Computed values

We ran r²SCAN+SOC on a neutral sodium-on-barium antisite (Na_Ba) (site 1 of 2) in NaBa₃Ru₂O₉ (P3̄m1) (supercell size: 30 atoms) and found that its density of states within about 0.4 eV of the Fermi level is 0.596 states/eV per atom.

We ran PET-OMat-S (machine-learned potential) on FePtPdNi (I4̄m2) and found that its elastic constant C44 is 136.4 GPa, its Poisson's ratio (Hill average) is 0.235, its longitudinal speed of sound in a polycrystal is 4.664 km/s, its transverse speed of sound in a polycrystal is 2.746 km/s and its elastic Debye temperature is 384.8 K.

When the GaAl₂P₂Sb(010) surface (Cm) (t_film = 10.0 Å) is calculated with DFT-PBEsol, the calculated band gap is 0.77 eV.

When a neutral Mn vacancy (site 1 of 3) in Mn3WO6 (R3) (40-atom cell) is calculated with DD-RSH-CAM, the calculated widest gap near the Fermi level is 2.988 eV, the calculated gap between filled and empty levels is 2.988 eV, the net spin moment of the cell is 23 μB and the largest spin moment on one atom is 4.503 μB.

We ran SOGGA on YMnRuC₂ (I4̄m2) and found that its density of states within about 0.4 eV of the Fermi level is 0.625 states/eV per atom, its spin polarisation near the Fermi level is -13.26 % and its largest spin moment on one atom is 0.581 μB.

We ran DFT-PBEsol on the ScCuSnS₃(110) surface (Cmc2₁) (t_film = 3.6 Å) and found that its ionization potential is 5.04 eV.

When a neutral zirconium vacancy (V_Zr) (site 3 of 6) in Zr₂CN (P3m1) (supercell size: 36 atoms) is calculated with DFT-r2SCAN, the density of states within about 0.4 eV of the Fermi level is 0.214 states/eV per atom.

We ran DFT-r2SCAN on magnesium on a lattice site (Mg_Si) (site 3 of 3) in open-framework Si (Si24) (1 in every 60 substituted) and found that its lattice constant a is 3.799 Å, its lattice constant b is 10.76 Å, its lattice constant c is 12.86 Å, its mean distance from the doped site to its 4 nearest neighbours is 2.536 Å and its change in volume per atom is 0.973 %.

When the (010) surface of Ag2SnSe3 (Imm2) (12.6 Å film) is calculated with DFT-r2SCAN, the work function is 5.12 eV.

When a gold dopant on an iron site (Au_Fe) in WFeCo₂ (P4/mmm) (1 in every 8 substituted) is calculated with DFT-PBEsol, the density of states within about 0.4 eV of the Fermi level is 0.931 states/eV per atom.

We ran HSE03 on the R-Nb₂O₅(010) surface (C2/m) (t_film = 3.8 Å) and found that its calculated smallest direct gap is 4.181 eV. In the lab, bulk Nb2O5 (orthorhombic, Pbam) shows a band gap of 3.5 eV.

We ran PET-OMat-S (machine-learned potential) on BaSr2CaS4 (Cmmm) and found that its volume is 28.1 Å³ per atom.